Within DFT (LDA), BaSrGeSe4 [Pm] is found to have a hole effective mass mh* harmonically averaged over directions of 0.416 m₀.